Relaxed structures from a DFT study of interstitial H in amorphous Ga-Zn oxide (Ga:Zn = 1:1)

They can include metastable forms and reference structures, such as a clean host or a free molecule. Learned potentials proposed many of the starting structures, and made any amorphous part.

A periodic cell (Ga36HO90Zn36, charge +1), relaxed in r2SCAN:
163
Lattice="12.6973 0 0 0 12.6973 0 0 0 12.6973" pbc="T T T"
O 8.063 1.024 0.079
Zn 7.069 7.295 0.107
O 5.465 1.055 0.15
O 0.466 7.243 0.257
Zn 6.736 2.519 0.423
Zn 3.696 1.112 0.775
O 2.965 12.004 0.881
Ga 0.596 5.498 0.965
O 7.252 11.305 0.961
Zn 12.039 8.782 1.225
O 7.938 8.509 1.386
O 10.333 12.44 1.385
O 5.871 6.239 1.488
Ga 8.47 12.645 1.525
Ga 11.302 1.448 1.627
Zn 10.07 4.62 1.579
Zn 1.259 11.678 1.635
O 3.133 8.162 1.795
O 0.435 1.519 1.983
O 7.076 3.409 2.117
O 1.887 4.729 2.112
O 11.832 5.355 2.105
Ga 6.93 9.844 2.136
O 0.608 9.93 2.135
Zn 1.846 2.825 2.245
O 8.709 5.826 2.329
O 10.287 2.83 2.39
Ga 6.965 5.193 2.546
O 10.784 8.006 2.526
O 3.399 1.771 2.596
Zn 4.699 7.366 2.634
Ga 8.994 7.64 2.624
Ga 1.835 8.801 2.879
O 7.816 0.701 3.061
O 5.613 9.026 3.131
Ga 11.782 6.693 3.349
O 0.891 7.245 3.359
O 7.956 10.627 3.451
O 4.872 11.805 3.485
Ga 7.391 2.395 3.584
Ga 2.025 5.758 3.629
Ga 3.591 0.375 3.765
O 11.233 0.815 3.836
O 1.845 12.277 3.756
Zn 0.465 1 3.901
Zn 6.696 12.1 3.932
O 3.688 6.338 4.083
Ga 10.345 2.442 4.197
O 6.455 5.298 4.293
Zn 4.433 10.06 4.253
O 8.452 7.98 4.416
O 2.516 9.608 4.418
O 5.971 2.403 4.812
O 8.665 2.883 4.812
Zn 10.704 11.946 4.861
H 5.241 1.761 5.024
Ga 1.439 10.961 4.999
O 1.476 2.074 5.129
O 1.119 5.121 5.077
O 11.267 6.473 5.061
Ga 8.193 9.806 5.075
O 12.382 10.927 5.319
Zn 7.228 6.657 5.38
O 11.451 3.281 5.481
O 9.925 10.245 5.508
O 4.111 0.711 5.585
Zn 5.663 4.145 5.604
Ga 0.605 3.535 5.786
O 7.078 11.578 5.783
Ga 3.865 6.474 5.917
Zn 9.828 7.475 5.856
O 9.755 0.478 6.096
Zn 0.364 6.677 6.153
O 5.49 7.331 6.199
O 4.595 10.123 6.341
Zn 10.501 4.873 6.438
O 8.78 5.938 6.44
Zn 2.456 1.153 6.518
Ga 11.461 9.746 6.522
O 2.34 7.157 6.625
Zn 7.935 2.694 6.674
Zn 5.527 12.565 6.658
O 4.168 4.803 6.79
O 7.599 9.032 6.755
O 1.879 11.697 6.8
Zn 10.914 1.756 6.915
Ga 8.328 12.421 6.885
O 12.652 8.429 7.043
Ga 5.783 8.898 7.098
O 6.722 4.073 7.354
O 7.079 1.027 7.451
O 9.714 3.196 7.484
Ga 3.331 10.722 7.543
O 12.534 1.035 7.577
O 0.948 3.688 7.584
O 11.78 5.902 7.62
O 10.154 8.405 7.598
O 11.421 10.994 7.882
Ga 0.239 11.991 7.87
Zn 8.046 5.547 8.126
Ga 8.759 9.453 8.201
Zn 2.786 3.667 8.317
Ga 5.353 4.956 8.292
Ga 2.339 7.727 8.341
O 8.532 11.277 8.263
O 2.665 1.625 8.387
O 4.507 11.916 8.427
Ga 11.687 7.615 8.557
O 2.526 9.535 8.632
O 6.427 6.333 8.848
Zn 0.47 2.251 8.92
Zn 0.029 5.01 9.041
O 5.802 9.142 8.953
O 3.833 6.944 9.158
Ga 9.686 3.282 9.309
Zn 7.028 1.193 9.43
Ga 3.736 0.6 9.477
O 1.102 6.91 9.464
O 4.28 4.166 9.56
O 8.851 4.852 9.713
O 0.493 11.655 9.704
Zn 11.196 10.616 9.786
O 8.799 1.815 9.919
O 11.474 3.431 9.876
Ga 5.459 7.527 9.864
O 12.214 8.976 9.931
Zn 5.638 10.831 9.853
O 5.199 1.583 9.977
O 1.645 4.271 9.983
O 9.161 9.53 10.024
Zn 1.284 9.84 10.126
O 11.185 6.561 10.203
Zn 8.674 11.443 10.218
Zn 2.762 5.845 10.378
O 6.971 12.168 10.515
O 0.746 1.78 10.79
O 2.833 12.402 10.84
Ga 4.765 3.035 11.019
Ga 9.696 5.811 11.024
O 10.352 11.99 11.023
Ga 0.994 0.022 11.142
Zn 12.661 7.437 11.124
Zn 9.539 1.151 11.546
Ga 1.706 3.223 11.476
O 5.558 7.331 11.641
Zn 9.596 8.727 11.724
O 2.346 9.527 11.706
O 5.122 10.868 11.74
Ga 11.524 3.405 11.752
O 8.734 7.087 11.853
O 3.272 2.621 12.097
O 5.884 3.968 12.082
Ga 3.354 11.009 12.108
O 10.23 4.588 12.31
O 2.994 5.992 12.254
Ga 6.317 12.255 12.301
O 11.079 1.817 12.495
O 0.409 4.048 12.505
Zn 4.872 5.607 12.545
O 0.195 11.986 12.625
Zn 2.588 7.845 12.68
O 10.894 9.69 12.678
Ga 11.115 11.5 12.652

A periodic cell (Ga36HO90Zn36, charge +1), relaxed in HSE06:
163
Lattice="12.6973 0 0 0 12.6973 0 0 0 12.6973" pbc="T T T"
O 8.058 1.017 0.079
Zn 7.09 7.295 0.105
O 5.471 1.041 0.154
O 0.461 7.233 0.254
Zn 6.726 2.516 0.426
Zn 3.706 1.105 0.779
O 2.963 11.999 0.866
Ga 0.587 5.498 0.97
O 7.25 11.303 0.97
Zn 12.024 8.778 1.23
O 7.935 8.507 1.402
O 10.327 12.455 1.378
O 5.877 6.237 1.487
Ga 8.464 12.648 1.523
Ga 11.299 1.462 1.63
Zn 10.069 4.623 1.581
Zn 1.269 11.639 1.613
O 3.116 8.155 1.809
O 0.421 1.563 1.994
O 7.071 3.406 2.123
O 1.878 4.745 2.117
O 11.829 5.36 2.108
Ga 6.928 9.841 2.142
O 0.606 9.914 2.138
Zn 1.856 2.839 2.251
O 8.7 5.826 2.326
O 10.283 2.834 2.398
Ga 6.961 5.188 2.544
O 10.779 7.993 2.533
O 3.396 1.768 2.596
Zn 4.695 7.364 2.627
Ga 8.991 7.633 2.628
Ga 1.825 8.791 2.894
O 7.803 0.698 3.053
O 5.597 9.033 3.113
Ga 11.781 6.689 3.356
O 0.884 7.242 3.378
O 7.939 10.615 3.469
O 4.864 11.814 3.494
Ga 7.388 2.388 3.583
Ga 2.021 5.76 3.638
Ga 3.586 0.381 3.77
O 11.23 0.817 3.836
O 1.845 12.283 3.764
Zn 0.464 1.004 3.891
Zn 6.692 12.097 3.938
O 3.682 6.337 4.089
Ga 10.344 2.438 4.198
Zn 4.426 10.065 4.246
O 6.454 5.297 4.287
O 8.455 7.972 4.418
O 2.505 9.617 4.415
O 5.962 2.401 4.799
O 8.662 2.864 4.81
Zn 10.707 11.944 4.864
H 5.235 1.763 5.016
Ga 1.438 10.969 4.999
O 1.461 2.074 5.138
O 1.116 5.112 5.077
O 11.266 6.468 5.061
Ga 8.209 9.79 5.074
O 12.383 10.922 5.311
Zn 7.232 6.645 5.382
O 11.446 3.274 5.484
O 9.934 10.23 5.506
O 4.111 0.727 5.582
Zn 5.653 4.141 5.59
Ga 0.598 3.534 5.792
O 7.061 11.604 5.793
Ga 3.871 6.481 5.917
Zn 9.83 7.464 5.863
O 9.753 0.472 6.094
Zn 0.365 6.676 6.153
O 5.495 7.335 6.201
O 4.586 10.107 6.343
Zn 10.503 4.871 6.445
Zn 2.454 1.153 6.515
O 8.78 5.935 6.451
Ga 11.473 9.749 6.52
O 2.347 7.154 6.628
Zn 7.941 2.703 6.678
Zn 5.526 12.593 6.669
O 4.172 4.811 6.777
O 7.599 9.055 6.754
O 1.875 11.691 6.803
Zn 10.909 1.748 6.911
Ga 8.319 12.431 6.879
O 12.646 8.427 7.04
Ga 5.787 8.901 7.094
O 6.715 4.074 7.344
O 7.088 1.038 7.464
O 9.718 3.192 7.498
Ga 3.331 10.717 7.539
O 12.523 1.03 7.598
O 0.942 3.683 7.588
O 11.783 5.909 7.621
O 10.157 8.408 7.596
O 11.44 10.99 7.878
Ga 0.247 11.995 7.878
Zn 8.036 5.536 8.134
Ga 8.777 9.473 8.182
O 8.555 11.29 8.249
Zn 2.779 3.649 8.328
Ga 5.346 4.952 8.277
Ga 2.347 7.723 8.34
O 2.672 1.617 8.383
O 4.5 11.913 8.424
Ga 11.687 7.621 8.552
O 2.525 9.53 8.621
O 6.417 6.322 8.84
Zn 0.449 2.257 8.93
O 5.8 9.136 8.947
Zn 0.035 5.017 9.039
O 3.836 6.947 9.158
Ga 9.688 3.283 9.319
Zn 7.029 1.195 9.443
Ga 3.735 0.595 9.476
O 4.285 4.157 9.546
O 1.113 6.907 9.464
O 8.865 4.857 9.716
O 0.495 11.653 9.709
Zn 11.209 10.619 9.782
O 8.798 1.83 9.939
O 11.474 3.431 9.885
Ga 5.463 7.521 9.855
O 12.219 8.971 9.929
Zn 5.641 10.825 9.852
O 5.192 1.578 9.982
O 1.649 4.264 9.984
O 9.163 9.542 10.005
Zn 1.292 9.837 10.118
O 11.187 6.565 10.196
Zn 8.683 11.453 10.201
Zn 2.762 5.844 10.375
O 6.975 12.16 10.519
O 0.75 1.774 10.794
O 2.829 12.397 10.831
Ga 4.756 3.035 11.012
Ga 9.706 5.815 11.024
O 10.353 11.989 11.029
Ga 0.995 0.02 11.143
Zn 12.667 7.425 11.114
Ga 1.704 3.219 11.473
Zn 9.542 1.151 11.559
O 5.593 7.326 11.625
Zn 9.609 8.741 11.695
O 2.351 9.53 11.705
O 5.123 10.87 11.736
Ga 11.529 3.413 11.757
O 8.762 7.095 11.86
O 3.268 2.618 12.088
O 5.878 3.957 12.071
Ga 3.359 11.009 12.097
O 3.016 6.007 12.24
O 10.24 4.596 12.309
Ga 6.322 12.247 12.303
O 11.077 1.834 12.503
O 0.415 4.058 12.497
Zn 4.891 5.615 12.535
O 0.19 11.995 12.625
Zn 2.584 7.846 12.693
O 10.892 9.7 12.681
Ga 11.112 11.506 12.657
